DFT results

* WReO6 (space group P4/mmm), neutral Re-on-W antisite, 32-atom cell, from the pure elements: GGA-PBE (remark: doubtful) ΔEf 2.19 eV
* In2GaP2Sb (space group P3m1), neutral vacant In site (VIn) (next to 1 P and 3 Sb), 24-atom cell, from the pure elements: GGA-PBEsol ΔEf 1.04 eV
* MoP (space group P3m1), neutral P vacancy, 36-atom cell, P-rich: DFT-LDA (remark: doubtful: it includes the strain energy of another functional's geometry) ΔEf 3.76 eV
* Li2AgIn (space group F-43m), neutral Ag-on-Li antisite (next to 4 Ag and 4 Li), 32-atom cell, from the pure elements: r2SCAN meta-GGA ΔEf 0.51 eV
* ordered Ga0.25Al0.75N (space group Cm), neutral vacant N site (VN) (site 6 of 8), 32-atom cell, from the pure elements: GGA-PBE ΔEf 5.08 eV
* ordered In0.5Ga0.5P0.5Sb0.5 (space group Pmm2), neutral vacant Ga site (VGa), 32-atom cell, from the pure elements: GGA-PBEsol ΔEf 2.14 eV
* B2 AlIr, neutral vacant Ir site (VIr), 32-atom cell, Ir-rich: GGA-PBEsol ΔEf 1.27 eV
* ordered Ge1.5Si1.5N4 (space group C2), neutral vacant N site (VN) (site 4 of 4), 28-atom cell, from the pure elements: r2SCAN meta-GGA (remark: doubtful) ΔEf 4.67 eV
* NbWTe4 (space group P-6m2), neutral Nb self-interstitial (Nb_{i}), 24-atom cell, from the pure elements: DFT-LDA (remark: doubtful: it includes the strain energy of another functional's geometry) ΔEf 0.84 eV
* tungsten mononitride (space group P63mc), neutral vacant N site (VN), 36-atom cell, W-rich: r2SCAN meta-GGA (remark: doubtful: it includes the strain energy of another functional's geometry) ΔEf 1.27 eV
* 1T-titanium(IV) sulfide (space group P-3m1), neutral Ti self-interstitial (Ti_{i}), 27-atom cell, Ti-rich: r²SCAN+rVV10 (remark: doubtful: it includes the strain energy of another functional's geometry) ΔEf -2.94 eV
* stannous oxide, neutral vacant O site (VO) in a sheet, 36-atom cell, O-rich: r2SCAN meta-GGA (remark: doubtful: it includes the strain energy of another functional's geometry) ΔEf 4.49 eV
* γ-tungstic oxide, neutral vacant O site (VO) (site 6 of 6), 32-atom cell, W-rich: LAK (remark: doubtful: it includes the strain energy of another functional's geometry) ΔEf 1.95 eV
* In6P5As (space group C222), neutral interstitial H (H_{i}), 24-atom cell, from the pure elements: GGA-PBE ΔEf 1.45 eV
* ordered AlP0.2As0.8 (space group R3m), neutral P self-interstitial (P_{i}), 30-atom cell, from the pure elements: GGA-PBEsol (remark: doubtful: it includes the strain energy of another functional's geometry) ΔEf 2.28 eV
* ordered Ba0.5Sr0.5HfO3 (space group Cmmm), neutral vacant O site (VO) (site 2 of 2), 30-atom cell, from the pure elements: optB88-vdW (remark: doubtful: it includes the strain energy of another functional's geometry) ΔEf 7.36 eV
* TiMoSe2Te2 (space group P3m1), neutral Se on the Te site (SeTe) (next to 3 Mo), 24-atom cell, from the pure elements: r²SCAN+D3(BJ) ΔEf -0.57 eV
* RuPd4AlI2 (space group I4/mmm), neutral vacant I site (VI), 32-atom cell, from the pure elements: GGA-PBE (remark: doubtful: it includes the strain energy of another functional's geometry) ΔEf 1.17 eV
* NbWAlC (space group P63mc), neutral W vacancy, 32-atom cell, from the pure elements: r2SCAN meta-GGA ΔEf 1.36 eV
* Ru2RhNiAl4 (space group Pmm2), neutral Rh vacancy, 32-atom cell, from the pure elements: r2SCAN meta-GGA ΔEf 2.69 eV
* Cr2F5 (space group C2/c), neutral Cu interstitial, 28-atom cell, Cr-rich: r2SCAN meta-GGA (remark: doubtful) ΔEf 3.08 eV
* TiTaSi4 (space group F222), neutral Si-on-Ta antisite, 48-atom cell, from the pure elements: GGA-PBEsol ΔEf 4.42 eV
* MoMn2Si (space group Fm-3m), neutral Mn on the Si site (MnSi), 32-atom cell, from the pure elements: GGA-PBEsol ΔEf 1.27 eV
* InGaN2 (space group P3m1), neutral In vacancy (site 1 of 3), 36-atom cell, from the pure elements: MACE-MPA-0 (machine-learned potential) ΔEf 5.32 eV